Simulation summary

[hybrid DFT (HSE06)] Co₃AgAl₄ intermetallic (space group P4/mmm), under 6 GPa pressure (remark: doubtful: the k-mesh, or the interpolation on it, may be too coarse): electronic DOS in a window of about ±0.2 eV centered on the Fermi energy = 0.268 states/eV per atom
[DFT (LDA)] Cu₂NiSn intermetallic (space group R3m), under 10 GPa pressure: electronic DOS in a window of about ±0.2 eV centered on the Fermi energy = 0.395 states/eV per atom
[DFT-PBEsol] TiAuF₆ (titanium gold fluoride) (space group Fm-3m), fixed HfAuF₆ cell: electronic DOS in a window of about ±0.2 eV centered on the Fermi energy = 0.719 states/eV per atom
[DFT (r2SCAN)] TaWMo₂C₄ (tantalum tungsten molybdenum carbide) (space group P3m1), (0001) in-plane biaxial strain of +2%: electronic DOS in a window of about ±0.2 eV centered on the Fermi energy = 0.329 states/eV per atom, E_strain = 20.04 meV atom⁻¹, average in-plane stress (tensile positive) = 14.49 GPa
[DFT (r2SCAN)] Co₂TiSi₂ (cobalt titanium silicide) (space group I4/mmm): electronic DOS in a window of about ±0.2 eV centered on the Fermi energy = 0.486 states/eV per atom
[DFT-PBEsol] IrRu₇ intermetallic (space group Fm-3m): electronic DOS in a window of about ±0.2 eV centered on the Fermi energy = 0.966 states/eV per atom
[SG4] Zr3TaSn2 (space group P-3m1): electronic DOS in a window of about ±0.2 eV centered on the Fermi energy = 0.637 states/eV per atom
[BEEF-vdW] Mg₂La₃Sn intermetallic (space group Cmmm), +2.4% uniaxial deformation along [010], cell otherwise fixed: electronic DOS in a window of about ±0.2 eV centered on the Fermi energy = 1.051 states/eV per atom, E_strain = 3.678 meV atom⁻¹, uniaxial stress (tension positive) = 1.562 GPa
[DFT-PBEsol] CuPt4Ni3 (space group I4/mmm): electronic DOS in a window of about ±0.2 eV centered on the Fermi energy = 1.338 states/eV per atom, spin polarization near the Fermi level = -27.91 %, modulus of rigidity (Hill average) = 94.19 GPa, Young's modulus (Voigt–Reuss–Hill average) = 250.2 GPa, elastic stiffness c11 = 345.6 GPa, elastic stiffness c12 = 205.3 GPa
[DFT-PBEsol] Ta₅Mn intermetallic (space group Cmmm), (001) in-plane biaxial strain of -1.5%: electronic DOS in a window of about ±0.2 eV centered on the Fermi energy = 0.972 states/eV per atom, E_strain = 7.099 meV atom⁻¹, average in-plane stress (tensile positive) = -4.763 GPa
[N12] CoNi₃Ag₂ intermetallic (space group P3m1): electronic DOS in a window of about ±0.2 eV centered on the Fermi energy = 1.130 states/eV per atom, spin polarization near the Fermi level = -69.94 %, largest local magnetic moment (spin contribution) = 1.681 Bohr magnetons
[optPBE-vdW] Mg₄Pd₃Cd intermetallic (space group R-3m): electronic DOS in a window of about ±0.2 eV centered on the Fermi energy = 0.359 states/eV per atom
[r2SCAN+D3(BJ)] Ti₂PtSe₆ (titanium platinum selenide) (space group C2/m), under 3 GPa pressure: electronic DOS in a window of about ±0.2 eV centered on the Fermi energy = 0.114 states/eV per atom
[DFT (LDA)] Nb₅Mo₃ intermetallic (space group P4/mmm): electronic DOS in a window of about ±0.2 eV centered on the Fermi energy = 0.823 states/eV per atom
[HSE03+SOC] SrCaPd₂Al₄Si₂ (space group C2), (100) in-plane biaxial strain of -1.2%: electronic DOS in a window of about ±0.2 eV centered on the Fermi energy = 0.238 states/eV per atom
[MVS] IrCo2PdSi4 (space group Pmmm): electronic DOS in a window of about ±0.2 eV centered on the Fermi energy = 0.513 states/eV per atom
[rev-vdW-DF2] ZrSeTe (space group C2/m), -1.6% uniaxial strain along [010]: electronic DOS in a window of about ±0.2 eV centered on the Fermi energy = 0.203 states/eV per atom, E_strain = 1.734 meV atom⁻¹, uniaxial stress (tension positive) = -1.167 GPa
[BEEF-vdW] ZnSc₂O (zinc scandium oxide) (space group R-3m), fixed MgSc₂O cell: electronic DOS in a window of about ±0.2 eV centered on the Fermi energy = 0.760 states/eV per atom, Fermi velocity averaged over the Fermi surface = 2.890 10⁵ m/s
[LDA (VWN)] ScZrBi intermetallic (space group I4/mmm), (110) in-plane biaxial strain of -4.5%: electronic DOS in a window of about ±0.2 eV centered on the Fermi energy = 1.028 states/eV per atom
[r2SCAN+rVV10] Hf₂CrPt intermetallic (space group P4/mmm): electronic DOS in a window of about ±0.2 eV centered on the Fermi energy = 0.667 states/eV per atom, Fermi velocity averaged over the Fermi surface = 4.097 10⁵ m/s, spin polarization near the Fermi level = -51.12 %, largest local magnetic moment (spin contribution) = 1.308 Bohr magnetons
[DFT (LDA)] RuCo4Al5 (space group Cmmm), -1.6% biaxial strain in the (001) plane: electronic DOS in a window of about ±0.2 eV centered on the Fermi energy = 0.336 states/eV per atom
[DFT (r2SCAN)] RuPdCo intermetallic (space group P3m1): electronic DOS in a window of about ±0.2 eV centered on the Fermi energy = 0.880 states/eV per atom, spin polarization near the Fermi level = -30.37 %, largest local magnetic moment (spin contribution) = 2.166 Bohr magnetons
[DFT (r2SCAN)] Mn2FePtPd2 (space group P4mm), +3% uniaxial strain along [110], other dimensions held (remark: not the ground state): electronic DOS in a window of about ±0.2 eV centered on the Fermi energy = 0.485 states/eV per atom, spin polarization near the Fermi level = -53.06 %, largest local magnetic moment (spin contribution) = 4.168 Bohr magnetons, E_strain = 7.881 meV atom⁻¹, uniaxial stress (tension positive) = 5.154 GPa
[DFT (r2SCAN)] FePt₂Ga intermetallic (space group I4/mmm): electronic DOS in a window of about ±0.2 eV centered on the Fermi energy = 0.344 states/eV per atom, Fermi velocity averaged over the Fermi surface = 6.252 10⁵ m/s, spin polarization near the Fermi level = -39.18 %, largest local magnetic moment (spin contribution) = 3.120 Bohr magnetons
[DFT (r2SCAN)] PtPdTe3Se (space group P3m1): electronic DOS in a window of about ±0.2 eV centered on the Fermi energy = 0.443 states/eV per atom, modulus of rigidity (Hill average) = 25.09 GPa, Young's modulus (Voigt–Reuss–Hill average) = 64.23 GPa, elastic stiffness c11 = 138.7 GPa, elastic stiffness c12 = 48.70 GPa, elastic stiffness c13 = 28.40 GPa
[r2SCAN+SOC] CaPt₂As (calcium platinum arsenide) (space group I-42d): electronic DOS in a window of about ±0.2 eV centered on the Fermi energy = 0.388 states/eV per atom
[DFT (LDA)] Pd₈Cu intermetallic (space group I4/mmm): electronic DOS in a window of about ±0.2 eV centered on the Fermi energy = 1.655 states/eV per atom
[HISS] ZrPd₅Ga intermetallic (space group P4/mmm), uniaxial strain ε = +1% along [001]: electronic DOS in a window of about ±0.2 eV centered on the Fermi energy = 0.138 states/eV per atom, E_strain = 0.869 meV atom⁻¹, uniaxial stress (tension positive) = 1.565 GPa
[WC] YScIn₆ intermetallic (space group P4/mmm): electronic DOS in a window of about ±0.2 eV centered on the Fermi energy = 0.447 states/eV per atom
[DFT (r2SCAN)] LuIrAl intermetallic (space group P-62m), fixed UIrAl cell: electronic DOS in a window of about ±0.2 eV centered on the Fermi energy = 0.683 states/eV per atom
[SCAN] HfFeAl₅ intermetallic (space group P4/mmm), under 5 GPa pressure: electronic DOS in a window of about ±0.2 eV centered on the Fermi energy = 0.367 states/eV per atom
[DFT (r2SCAN)] TaRuCo intermetallic (space group P6₃/mmc) (remark: doubtful: the average over energy may be far from the value at the Fermi level itself, and can even change the other way): electronic DOS in a window of about ±0.2 eV centered on the Fermi energy = 0.601 states/eV per atom